Calculated properties

Formula  System  Theory  Remark  Post-impact energy of the relaxed slab and all species leaving it, kinetic energy excluded, with respect to the original slab and the isolated projectile [eV]
Cl-terminated Si(100)-(2×1) (one Cl per dimer atom)  one impact of a neutral 25 eV Xe atom, incident along the normal, aimed at a point 0.1 Å from the highest Si atom, on a line that passes 0.75 Å from Cl 1.9 Å above the top and 0.10 Å from Si at the top, slab at 0 K  DFT (r2SCAN)  not checked against measurements; one trajectory, not a mean  5.14